## LaCeLu₂O₆ (Pmc2₁)
r2SCAN+U results
energy of formation: -3.87 eV per atom

## FeCr₂Te₄ (C2/m)
r2SCAN results
energy of formation: -0.31 eV per atom

## Rb2VF4 (I4/mmm)
r2SCAN+U results
energy of formation: -3.03 eV per atom

## NaTlF₄ (P3)
r2SCAN results
energy of formation: -2.37 eV per atom

## Bi₂O₂S (Pnnm)
rev-vdW-DF2 results
energy of formation: -1.07 eV per atom

## elpasolite-type Cs₂KAgF₆
PBE results
energy of formation: -2.15 eV per atom

## Na₂FeCuAs₂ (P4̄m2)
r2SCAN results
energy of formation: -0.42 eV per atom

## InAlO₃ (Pnma)
PBE results
energy of formation: -2.20 eV per atom

## K₂SbI₆ (P2₁/c)
r2SCAN+rVV10 results
energy of formation: -0.90 eV per atom

## K₂NiRuH₆ (Fm3̄m)
r2SCAN+rVV10 results
energy of formation: -0.05 eV per atom

## YHf₂Os₃ (P4/mmm)
r2SCAN results
energy of formation: -0.54 eV per atom

## LiMg₂Be₂B (R3̄m)
r2SCAN results
energy of formation: -0.01 eV per atom

## Zr₃Ti₂Rh₃ (P6₃/mcm)
r2SCAN results
energy of formation: -0.69 eV per atom

## Na₂AgCl₃ (I4/mmm)
r2SCAN+rVV10 results
energy of formation: -1.65 eV per atom

## VBr₂ (Fd3̄m)
r2SCAN+U results
energy of formation: -1.21 eV per atom
measured: VBr2 (P-3m1): formation enthalpy -87.3 kcal/mol (298 K)

## PrNi4Ge (Cmmm)
PBE results
energy of formation: -0.44 eV per atom